DFT results

Formula & Theory & Solute tracer diffusion activation energy [eV] \\
\hline
Sb in Cu at 200 °C & PBEsol energies in the five-frequency model & 1.72 \\